DFT results

At the PET-OMAD-S (machine-learned potential) level, TaW (space group Cmmm, #65) (+3% [100] uniaxial strain) shows a strain energy of 7.707 meV/atom and a uniaxial stress (tension positive) of 5.179 GPa.
According to PBEsol+D3(BJ), a sheet of GaS (+4.8% biaxial strain in its plane) has a strain energy of 38.16 meV/atom and a mean normal membrane stress (tension positive) of 4.420 N/m.
At the DFT-PBEsol level, LiCaGaAs2 (space group P3m1, #156) (-3.6% (0001) biaxial strain, out-of-plane dimension fixed) shows a strain energy of 25.01 meV/atom and a mean biaxial stress (tension positive) of -5.621 GPa.
According to MACE-MPA-0 (machine-learned potential), La3GdPt4Bi4 (space group P-43m, #215) (+1.5% uniaxial deformation along [001], cell otherwise fixed) has a strain energy of 2.373 meV/atom and a uniaxial stress (tension positive) of 1.780 GPa.
According to PET-OMat-S (machine-learned potential), Mn3Fe2Ni5 (space group P4/mmm, #123) (under biaxial strain of -0.75% in the (001) plane) has a strain energy of 0.796 meV/atom and a mean biaxial stress (tension positive) of -1.364 GPa.
According to MACE-MPA-0 (machine-learned potential), ordered Sn0.2Si0.8C (space group I-4m2, #119) (shear strain of +5.4% between the [100] and [001] directions) has a strain energy of 16.75 meV/atom and a shear stress τ of 8.611 GPa.
At the EAM (force field) level, FeCo3 (space group Pmm2, #25) (under biaxial strain of -0.5% in the (001) plane) shows a strain energy of 0.321 meV/atom and a mean biaxial stress (tension positive) of -1.216 GPa.
According to PET-OMAD-S (machine-learned potential), Ti2MoPtSi4 (space group Pm, #6) (under biaxial strain of +1% in the (001) plane) has a strain energy of 2.728 meV/atom and a mean biaxial stress (tension positive) of 3.115 GPa.
According to PET-OMat-S (machine-learned potential), kesterite-type Cu2ZnSnS4 (+1.5% uniaxial deformation along [001], cell otherwise fixed) has a strain energy of 1.274 meV/atom and a uniaxial stress (tension positive) of 1.331 GPa.
According to DFT-PBEsol, LaPt5 (space group P6/mmm, #191) (+1.6% [1-100] uniaxial strain) has a strain energy of 2.818 meV/atom and a uniaxial stress (tension positive) of 3.086 GPa.
According to DFT-PBE, MgCdAl4O8 (space group F-43m) (+3% biaxial strain in the (001) plane) has a strain energy of 10.92 meV/atom and a mean biaxial stress (tension positive) of 5.664 GPa.
At the DFT-PBEsol level, Mo3TlTe3 (space group P6_3/m, #176) (-2.4% [0001] uniaxial strain) shows a strain energy of 8.572 meV/atom and a uniaxial stress (tension positive) of -4.514 GPa.
According to PBE+D3(BJ), ordered In0.5Ga0.5Te (space group P-6m2, #187) (under biaxial strain of -0.8% in the (0001) plane) has a strain energy of 1.112 meV/atom and a mean biaxial stress (tension positive) of -0.602 GPa.
According to DFT-r2SCAN, Cd2HgTe3 (space group I-4m2, #119) (under biaxial strain of -1.6% in the (001) plane) has a strain energy of 2.462 meV/atom and a mean biaxial stress (tension positive) of -0.659 GPa.
According to DFT-PBEsol, NaSi2N3 (space group Cmc2_1, #36) (-2.4% uniaxial deformation along [010], cell otherwise fixed) has a strain energy of 6.717 meV/atom and a uniaxial stress (tension positive) of -8.389 GPa.
At the DFT-r2SCAN level, Bi2Os2O7 pyrochlore (+1.5% (001) biaxial strain, out-of-plane dimension fixed) shows a strain energy of 7.238 meV/atom and a mean biaxial stress (tension positive) of 6.381 GPa.
At the EAM (force field) level, FePtNi2 (space group P2/m, #10) (under biaxial strain of +2.25% in the (010) plane) shows a strain energy of 3.943 meV/atom and a mean biaxial stress (tension positive) of 2.102 GPa.
At the DFT-PBE level, LaIr2Si2 (space group P4/nmm, #129) (+2% [001] uniaxial strain) shows a strain energy of 3.489 meV/atom and a uniaxial stress (tension positive) of 3.253 GPa.
At the PET-OMAD-S (machine-learned potential) level, Sn (space group Imma, #74) (under biaxial strain of -1.5% in the (001) plane) (remark: doubtful) shows a strain energy of 4.683 meV/atom and a mean biaxial stress (tension positive) of -1.871 GPa.
According to DFT-PBEsol, Li3Al2Bi2 (space group C2/m, #12) (under biaxial strain of -1.6% in the (100) plane) (remark: doubtful) has a strain energy of 1.909 meV/atom.
According to MACE-MPA-0+D3(BJ) (machine-learned potential), WMoS3Te (space group P3m1) (-3% biaxial strain in the (0001) plane) has a strain energy of 30.89 meV/atom and a mean biaxial stress (tension positive) of -9.164 GPa.
At the Stillinger-Weber (force field) level, 6H-ZnS (space group P63mc) (-4.5% biaxial strain in the (0001) plane, other dimensions held) shows a strain energy of 80.60 meV/atom and a mean biaxial stress (tension positive) of -20.25 GPa.
According to SevenNet-0 (machine-learned potential), rock-salt SrTe (space group Fm-3m) (+3% biaxial strain in the (001) plane, other dimensions held) has a strain energy of 13.69 meV/atom and a mean biaxial stress (tension positive) of 1.802 GPa.
At the MACE-MPA-0 (machine-learned potential) level, RbLaMn4As4 (space group C2/m, #12) (shear strain of +4.5% between the [010] and [001] directions) shows a strain energy of 5.158 meV/atom and a shear stress τ of 1.867 GPa.